[LC-ωPBE-D3(BJ)/SMD//B3LYP-D4 with no outer waters] [Co(H₂O)₆]²⁺ + C₅H₇NO₄²⁻ = [Co(C₅H₇NO₄)(H₂O)₃] + 3 H₂O (aqueous), ligand, in any protonation state: L-glutamate (remark: the same calculation in ωB97M-V/SMD missed its lab check; the method's mean absolute error on like measurements is 10.4 log units): log10 of the binding constant at 25 °C = 22.3
[HSE] 4H-SiC, Si–H complex (Si_{C}–Hᵢ), hexagonal C site, spin moment 0 μB in charge state +1 and 1 μB in charge state 0, metastable in charge state +1 (remark: one charge is never the lowest (negative U); one vibration describes it poorly; from an extrapolated curve; such values missed their lab check): Huang Rhys factor (charge 0, from the geometry of charge +1) = 15